Computed values

Rb6Ni5O11 (P-1) by r2SCAN+U (remark: the magnetic order is undecided) → maximum magnetic moment on an individual atom 0.82 Bohr magnetons, μ_0M_s 0.11 T, energy gain of the FM state over the most stable alternative spin configuration 0.0 meV per magnetic atom